amorphous In-Ga-Zn oxide (In:Ga:Zn = 1:4:1), O atom (bonded to 1 In, 1 Ga and 1 Zn; 2.70 Å from the defect) at interstitial H (charge -1; as H on metal; nearest metals Zn at 1.8 Å, In at 1.9 Å, Ga at 2.9 Å, Zn at 2.9 Å and In at 3.1 Å) / HSE06 on r2SCAN geometries (remark: such values missed their lab check; a learned potential made the glass; usually not the lowest form at this charge) / ¹⁷O QCC (C_Q) 4.75 MHz
anatase TiO2 (I41/amd) with a 3.12% H fraction on the O sublattice (1.8×10²¹ cm⁻³), periodic array of neutral dopants, at the undoped r2SCAN lattice, no spin-orbit coupling / DFT (r2SCAN) (remark: not checked against measurements) / number of free electrons per dopant atom 1
monoclinic HfO2 (space group P21/c), Si on Hf's site next to interstitial N, charge +2, spin 1/2, about C1 symmetry, nucleus: Hf with 7 O at 1.99 to 2.26 Å, 3.2 Å from the atom with the most spin / r2SCAN on HSE06 geometries / net unpaired spin inside the atomic Voronoi polyhedron 0.003 electrons
isolated slab with 8 metal-atom layers built from bulk P42/nmc Hf0.5Zr0.5O2 in the (100) orientation, indexed on a 3.6 × 3.6 × 5.2 Å cell, Hf and Zr in alternate planes, with 5 H2O taken up on each face per 37 Å² cell / LDA on r2SCAN+rVV10 geometries (remark: the same calculation in r2SCAN+rVV10 missed its lab check; the bare film is only metastable; it may have no barrier to the lower form; only metastable) / integral adsorption energy per H2O, starting from the uncovered film (negative for exothermic uptake) -1.539 eV
Ru (space group P63/mmc), random substitution of ruthenium by tungsten, 12.0 per 100 lattice sites / r2SCAN on PBEsol geometries / approximate percentage of the projected density of states at EF on Ru atoms 90 % / approximate percentage of the projected density of states at EF on W atoms 10 %
elementary step CH3OH(ad) → CH3O(ad) + H(ad) on acac-modified Mo(110) (ligand density 2.3 nm⁻²), 1.75 nm² cell, acac: acetylacetonate / RPBE//rev-vdW-DF2 (remark: the layer has a lower arrangement that the search missed; the barrier may be too high, as the path starts above the reactants' lowest state) / activation energy from the adsorbed reactant 0.53 eV / reverse activation barrier from the separately adsorbed products 1.57 eV
reaction Al(CH3CH(CH2)CH3)3I* → Al(CH3CH(CH2)CH3)2I* + CH3CH(CH2)CH3* on Al/Cu-terminated θ-CuAl2(101) / harmonic transition-state theory on r2SCAN+rVV10//rev-vdW-DF2 (remark: the same calculation in rev-vdW-DF2 missed its lab check on barriers; an earlier saddle may be higher; only an estimate, as no saddle converged) / decadic logarithm of the forward rate coefficient in s⁻¹ at 200 °C 9.5 / decadic logarithm of the forward rate coefficient in s⁻¹ at 300 °C 10.0 / decadic logarithm of the forward rate coefficient in s⁻¹ at 400 °C 10.4 / log10 kb (s⁻¹ per site, unit coverages) at 300 °C 2.7
amorphous form of InGaZnO4, Zn atom (neighbours O at 1.94, 2.00 and 2.00 Å; H at 1.61 Å; nearest metal Ga at 2.81 Å; 1.61 Å from the defect) at an O vacancy with one H 2.2 Å away (charge -1; as H on metal; the missing O was bonded to 1 In, 1 Ga and 1 Zn; the metals nearest to the vacant site are In at 1.6 Å, Ga at 1.7 Å, Zn at 2.5 Å, Zn at 2.7 Å and Ga at 3.7 Å) / LAK ΔSCF on r2SCAN geometries (remark: not checked against measurements; a learned potential made the glass; metals trap two of the electrons, and in HSE06 such forms are almost never as stable as charge +1; without the cell's charged background, about 0.2 eV higher per unit of positive charge) / EB(Zn 2p) − ⟨EB(Zn 2p, defect-free film)⟩ 0.24 eV
SiCl3N(CH3)2 adsorbed on the Si-terminated HfSi(210) surface (b < c < a) / rev-vdW-DF2 (remark: this method missed its lab check) / adsorption energy (negative values indicate binding) -0.93 eV / formation energy relative to CH4(g), NH3(g), SiH4(g), HCl(g) and H2(g) -2.01 eV
Ge(100)-(2×1)-H with H–Ge–Ge–H dimers, after uptake of 18.8 O per nm², 1.28 nm² cell / HSE06//r2SCAN+rVV10 (remark: a rebuilt layer, which a real surface needn't reach; r2SCAN+rVV10 missed its lab check on level shifts) / ΔE_vac vs. the unmodified surface (referenced to the potential deep in the slab) 1.81 eV
hexagonal La2O3, F_O-V_O complex, charge -3, spin 1, on the O site with 6 La at a mean 2.73 Å and the O site with 4 La at a mean 2.39 Å, about C1 symmetry, nucleus: La with 6 O at 2.31 to 2.72 Å and 1 F at 2.95 Å, 3.83 Å from the atom with the most spin / DD-PBE0 on HSE06 geometries (remark: the ground state is unsure) / net unpaired spin inside the atomic Voronoi polyhedron 0.157 electrons
HfOF2 in amorphous form, reaction Hf* + 4 F* + 4 H2(g) → Hf vacancy + HfH4(g) + 4 HF(g) at a top Hf atom (originally bonded to 6 F), 1.39 nm² cell / rev-vdW-DF2//r2SCAN+rVV10 (remark: r2SCAN+rVV10 missed its lab check on which materials etch; one site of one small amorphous model) / energy of the overall reaction per atom removed 11.67 eV
clean Si(111)-2×2 with adatoms, band of the symmetric Ge-H stretch of GeH3 bonded to Si (2 modes per cell) at the reacting site after the step Ge2H6(g) → GeH3* + GeH3* (at an adatom and the nearest rest atom (bare Si and bare Si)), 1.5 nm² cell / DFT (PBEsol) (remark: not checked against measurements; the product may have lower forms; rough, from few k-points) / integrated IR absorption intensity per cell, summed over both in-plane polarisations 12 km/mol
GeO2(110) (rutile, P4_2/mnm, clean surface), etch step Br2(g) → Br (on 1 Ge) + Br (on 1 O) (Br2 breaking its Br-Br bond), 1.07 nm² cell / r2SCAN+rVV10 (remark: may be too low, as electrons may enter the slab's coarsely sampled conduction band; sensitive to the slab's thickness) / scissile Br–Br bond length in the transition-state geometry 2.85 Å
CH3CH2I* → C2H5* + I* on Ir(111) precovered with 7.8 CO/nm², 1.03 nm² cell / harmonic transition-state theory on r2SCAN+rVV10//rev-vdW-DF2 (remark: the same calculation in rev-vdW-DF2 missed its lab check on clean surfaces' barriers; the barrier may be too high, as the path starts above the reactants' lowest state; the layer rearranges into a higher form than its reference, and a lower one may exist; any barrier to entering the layer is left out; further bonds break past the saddle) / log₁₀ of the reaction probability per gas-surface collision at 300 °C, without blocking by the layer -0.9
the reaction SiH4* → SiH3* + H* on Rh(111) precovered with 1.3 hfac per nm², 1.57 nm² cell, hfac: hexafluoroacetylacetonate / harmonic transition-state theory on RPBE//rev-vdW-DF2 (remark: an adsorbed state may be short-lived; only a state on top of the layer, and a chemisorbed one may have been missed; it may split as it lands; no saddle, as the path falls straight to the products; further bonds break past the saddle) / decadic logarithm of the forward rate coefficient in s⁻¹ at 200 °C 13.0 / decadic logarithm of the forward rate coefficient in s⁻¹ at 300 °C 13.1 / decadic logarithm of the forward rate coefficient in s⁻¹ at 400 °C 13.1
amorphous SiO2 with an orthorhombic Hf0.5Zr0.5O2(100) overlayer, O atom (bonded to 1 O at 1.46 Å, 2 Hf at 2.10 to 2.29 Å and 1 Zr at 2.21 Å; 2.5 Å from the defect's centre; 2.1 Å into the orthorhombic Hf0.5Zr0.5O2 from the interface) at an O vacancy with added 2 F (charge +2; 0.3 Å into the orthorhombic Hf0.5Zr0.5O2 from the interface) in a stack / r2SCAN ΔSCF on HSE06 geometries (remark: atoms' shifts narrowly missed their lab check; one small model of the interface; the alloy is an ordered stand-in; the defect has rebonded away from its first site; a final state kept from drawing electrons into an empty level) / O 1s CLS vs. the same atom with the defect absent 3.31 eV
amorphous indium gallium oxide with an atomic In:Ga ratio of 1:2, Ga atom (bonded to 5 O; 2.62 Å from the defect) at an O vacancy (charge +2; the missing O was bonded to 1 In and 2 Ga; nearest metals Ga at 2.1 Å, In at 2.1 Å, Ga at 2.2 Å, Ga at 2.6 Å and Ga at 3.4 Å) / LAK on r2SCAN geometries (remark: such values missed their lab check; a learned potential made the glass; the sign means little, as η is near 1) / gallium-71 quadrupolar coupling C_Q -5.9 MHz
Nb (space group Im-3m), fluorine interstitial at a coherent twin boundary (CTB) lying on (112), after sliding sideways from the ideal structure / DFT (r2SCAN) / Bader charge of F at the lowest-energy site in the fault -0.86 e / nearest-neighbour distance of F at the lowest-energy site in the fault 2.058 Å / Bader charge on F in the bulk-like region far from the fault -0.87 e / nearest-neighbor distance of F far from the fault 2.078 Å / relaxation volume far from the fault 10.8 Å³
cubic diamond (C), N_C-N_C complex, charge +1, D3d symmetry, atom: the other of the defect's two N, with 3 C as neighbours / HSE06 at r2SCAN's lattice / ωE (stiffest axis, all other atoms clamped) 951 cm^-1
ZnO (space group P63mc), wurtzite structure, under a constant hydrostatic tension of 2 GPa, in tension along [2-1-10], other stresses relaxed, stress and strain counted from the hydrostatic state / RPBE / true stress σ at a tensile strain of 1% 1.15 GPa / true stress σ at a tensile strain of 2.5% 2.89 GPa / true stress σ at a tensile strain of 5% 5.62 GPa / true stress σ at a tensile strain of 7.5% 8.22 GPa / true stress σ at a tensile strain of 10% 10.6 GPa / true stress σ at a tensile strain of 12.5% 12.6 GPa
gas-phase reaction SiH2ClNH2 + NH3 → SiH2(NH2)2 + HCl / r2SCAN-D4//ωB97X-D3(BJ) (remark: the same calculation in ωB97M-V missed its lab check on activation energies; the saddle lies below the separated products) / Δ‡H at 298 K (singlet PES, referenced to separated reactants) 27.1 kJ/mol
amorphous Ga-Zn oxide (Ga:Zn = 1:5), O atom (bonded to 1 Ga and 2 Zn; 2.54 Å from the defect) at interstitial H (charge -1; as H on metal; nearest metals Zn at 1.6 Å, Zn at 1.7 Å, Zn at 2.8 Å, Zn at 3.1 Å and Zn at 3.2 Å) / DFT (r2SCAN) (remark: not checked against measurements; a learned potential made the glass; usually not the lowest form at this charge; includes a lasting rearrangement of the glass; without the cell's charged background, about 0.2 eV higher per unit of positive charge; with the core hole its sign may differ) / O 1s binding energy shift in the initial-state approximation, relative to the O mean in the pristine film -0.25 eV / initial-state contribution to the O 1s binding energy shift, referenced to the same atom with no defect present -0.07 eV
amorphous In-Ga-Zn-O (In:Ga:Zn = 2:1:1), O atom (bonded to 1 In and 2 Ga; to 1 In, 2 Ga and 1 Zn without the defect; 2.08 Å from the defect) at an O vacancy (charge 0; the missing O was bonded to 2 In, 1 Ga and 1 Zn; nearest metals Ga at 2.2 Å, Zn at 2.2 Å, In at 2.3 Å, In at 2.6 Å and In at 3.0 Å) / DFT (r2SCAN) (remark: not checked against measurements; a learned potential made the glass; includes a lasting rearrangement of the glass; with the core hole its sign may differ) / O 1s binding energy shift in the initial-state approximation, relative to the O mean in the pristine film 0.58 eV / initial-state contribution to the O 1s binding energy shift, referenced to the same atom with no defect present 0.79 eV
amorphous In-Ga-Zn-O (In:Ga:Zn = 3:2:1), Ga atom (neighbours O at 1.81, 1.88 and 1.92 Å; H at 1.53 Å; nearest metal Zn at 2.75 Å; 1.53 Å from the defect) at an O vacancy with two H 2.1 and 4.1 Å away (charge +2; as one H on metal and a hydroxyl; the missing O was bonded to 1 In and 2 Ga; the metals nearest to the vacant site are Ga at 2.4 Å, In at 2.5 Å, Ga at 2.6 Å, In at 3.2 Å and In at 3.3 Å) / DFT (r2SCAN) (remark: not checked against measurements; a learned potential made the glass; without the cell's charged background, about 0.2 eV higher per unit of positive charge; with the core hole its sign may differ) / Ga 1s binding energy shift in the initial-state approximation, relative to the Ga mean in the pristine film 0.15 eV / initial-state contribution to the Ga 1s binding energy shift, referenced to the same atom with no defect present -0.16 eV
additional F atom in a-Al60Ti40, in one cell, at the highest saddle of the easiest endless path, with nearby atoms Al 1.91, Al 1.99, Ti 2.09 Å away / DFT (r2SCAN) (remark: a learned potential made the glass) / partial charge on fluorine from Bader analysis -1.03 e / approximate partial atomic volume of fluorine 9.7 Å³ / ΔM_tot upon adding one F atom 1.01 μB / largest shift in a host atom's position (one aluminum atom) 0.32 Å
amorphous indium gallium oxide with an atomic In:Ga ratio of 2:1, metal atom (of those within 4 Å) whose 1s level changes most at an O vacancy (charge +2) / r2SCAN ΔSCF (remark: not checked against measurements; a learned potential made the glass; some sites aren't minima in HSE06; some sites include a lasting rearrangement of the glass) / 1σ of the Ga 2p CLS (N = 14 sites with Ga as that atom) 0.26 eV
α-Al2O3 (space group R-3c), interstitial Ni, charge +2, spin 1, about S6 symmetry, nucleus: Ni with 6 O at 1.97 Å and 2 Al at 2.24 Å, part of the defect and with the most spin / PBEsol on HSE06 geometries (remark: not checked against measurements) / nuclear quadrupole coupling constant e²qQ/h of ⁶¹Ni -0.01 MHz
amorphous indium gallium oxide with an atomic In:Ga ratio of 1:1, H atom (neighbours Ga at 1.64 Å (which has 4 O), In at 2.14 Å (5 O); nearest O at 2.49 and 2.56 Å) at an O vacancy with one H 3.2 Å away (charge 0; as H on metal; the missing O was bonded to 1 In and 2 Ga; the metals nearest to the vacant site are In at 1.6 Å, Ga at 2.0 Å, Ga at 2.7 Å, Ga at 3.5 Å and In at 3.7 Å) / LAK on r2SCAN geometries (remark: not checked against measurements; a learned potential made the glass; this form is never the stable one in HSE06) / ¹H isotropic hyperfine coupling constant 13.8 MHz / ¹H hyperfine interaction along the principal axis of weakest coupling 11.9 MHz / middle eigenvalue of the ¹H hyperfine matrix (ordered by magnitude) 12.6 MHz / strongest principal hyperfine coupling to the hydrogen-1 nucleus 17.0 MHz
amorphous gallium zinc oxide with an atomic Ga:Zn ratio of 2:1, Ga atom (with a share of the trapped electrons; neighbours O at 1.87, 1.89 and 1.97 Å; nearest metal Ga at 2.43 Å; 3.09 Å from the defect) at interstitial H (charge -1; as a hydroxyl; nearest metals Ga at 2.5 Å, Ga at 2.5 Å, Ga at 2.6 Å, Ga at 3.0 Å and Ga at 3.1 Å) / LAK ΔSCF on r2SCAN geometries (remark: not checked against measurements; a learned potential made the glass; metals trap two of the electrons; includes a lasting rearrangement of the glass; without the cell's charged background, about 0.2 eV higher per unit of positive charge) / EB(Ga 2p) − ⟨EB(Ga 2p, defect-free film)⟩ -0.38 eV
amorphous indium zinc oxide with an atomic In:Zn ratio of 5:1, O atom (bonded to 3 In; 3.10 Å from the defect) at an O vacancy (charge +2; the missing O was bonded to 3 In; nearest metals In at 2.5 Å, In at 2.6 Å, In at 2.6 Å, In at 3.4 Å and In at 3.4 Å) / DFT (r2SCAN) (remark: not checked against measurements; a learned potential made the glass; without the cell's charged background, about 0.2 eV higher per unit of positive charge; with the core hole its sign may differ) / O 1s binding energy shift in the initial-state approximation, relative to the O mean in the pristine film -0.15 eV / initial-state contribution to the O 1s binding energy shift, referenced to the same atom with no defect present 0.18 eV
C-type Y2O3, point defect Ni_Y, on the Y site with 6 O neighbours at a mean 2.28 Å, net spin 1 μB at charge -2 and 0 μB at charge -3, in a metastable form at charge -3 / DFT (r2SCAN) (remark: it has rearranged away from the named sites) / ΔQ in the one-dimensional configuration coordinate diagram (-2/-3) 5.15 amu^½ Å / largest atomic displacement between the -2 and -3 charge states 0.60 Å